Computed values

| compound | space group | functional | degree of flatness of the equilibrium particle shape | surface area fraction of the dominant form on the equilibrium crystal shape [%] | weighted surface energy of the Wulff shape [J/m²] | E_f of a 5 nm nanoparticle [eV atom⁻¹] |
|---|---|---|---|---|---|---|
| HgZn3Te4 | Pmn21 | r2SCAN+rVV10 | 1.034 | 20 | 0.39 | -0.337 |